Computed values

r²SCAN run on TiMnNi2Pt2Al2 (space group P-4m2) finished: magnetization = 0.56 T, spin polarisation P(E_F) = 8 %
r²SCAN shifted to the HSE06 gap run on triclinic RbH3P2O6 (space group P-1) finished: refractive index at 589 nm at 30° to the c axis = 1.55, n(589 nm) at 41° from the b axis = 1.58, index of refraction at 17° to the a-axis for a wavelength of 589 nm = 1.59